Simulation summary

| formula | system | theory | remark | result |
|---|---|---|---|---|
| an isolated pair of neutral Mn and Hg atoms | lowest electronic state found, spin-unrestricted | scalar-relativistic PBE0 | unlike r2SCAN's | 2M_S at R = 0.6 Å 1; 2M_S at R = 0.7 Å 1; 2M_S at R = 0.8 Å 1 |
| an isolated pair of neutral Ge and In atoms | lowest electronic state found, spin-unrestricted | scalar-relativistic MP2 | unlike r2SCAN's | 2M_S at R = 2 Å 1 |
| Co–Ta pair (neutral atoms, isolated) | lowest-energy spin-unrestricted solution found | scalar-relativistic LDA | unlike r2SCAN's | 2M_S at R = 0.7 Å 2; 2M_S at R = 1.2 Å 2 |
| I–Xe pair (neutral atoms, isolated) | lowest-energy spin-unrestricted solution found | scalar-relativistic LDA | unlike r2SCAN's | 2M_S at R = 0.6 Å 3 |
| Sc–I pair (neutral atoms, isolated) | lowest-energy spin-unrestricted solution found | scalar-relativistic PBE0 | unlike r2SCAN's | 2M_S at R = 1.6 Å 0.00; 2M_S at R = 2.2 Å 0.00 |
| Rh–Au pair (neutral atoms, isolated) | lowest-energy spin-unrestricted solution found | scalar-relativistic LDA | unlike r2SCAN's | 2M_S at R = 1.2 Å 2; 2M_S at R = 1.3 Å 2 |
| an isolated pair of neutral Be and Cr atoms | lowest electronic state found, spin-unrestricted | scalar-relativistic ωB97M-V | unlike r2SCAN's | 2M_S at R = 0.125 Å 2; 2M_S at R = 0.15 Å 2; 2M_S at R = 0.2 Å 2; 2M_S at R = 0.25 Å 2; 2M_S at R = 0.3 Å 2; 2M_S at R = 0.4 Å 2 |
| Pd–Te pair (neutral atoms, isolated) | lowest-energy spin-unrestricted solution found | scalar-relativistic r²SCAN | - | 2M_S at R = 0.9 Å 0.00; 2M_S at R = 1 Å 0.00; 2M_S at R = 1.1 Å 0.00; 2M_S at R = 1.2 Å 0.00; 2M_S at R = 1.3 Å 2; 2M_S at R = 1.4 Å 2 |
| Zn–As pair (neutral atoms, isolated) | lowest-energy spin-unrestricted solution found | scalar-relativistic Hartree-Fock | unlike r2SCAN's | 2M_S at R = 2 Å 3 |
| Sn–Xe pair (neutral atoms, isolated) | lowest-energy spin-unrestricted solution found | scalar-relativistic PBE0 | unlike r2SCAN's | 2M_S at R = 0.7 Å 4 |
| an isolated pair of neutral Li and Ne atoms | lowest electronic state found, spin-unrestricted | scalar-relativistic r²SCAN | - | 2M_S at R = 2 Å 1; 2M_S at R = 2.2 Å 1; 2M_S at R = 2.4 Å 1; 2M_S at R = 2.6 Å 1; 2M_S at R = 2.8 Å 1 |
| an isolated pair of neutral S and Cs atoms | lowest electronic state found, spin-unrestricted | scalar-relativistic r²SCAN | - | 2M_S at R = 0.8 Å 3; 2M_S at R = 0.9 Å 3; 2M_S at R = 1 Å 1; 2M_S at R = 1.1 Å 1; 2M_S at R = 1.2 Å 1; 2M_S at R = 1.3 Å 1 |